First-principles data

[DFT (r2SCAN)] triclinic Cu27Ag13 (#1): magnetic moment per atom = 0.00 μ_B/atom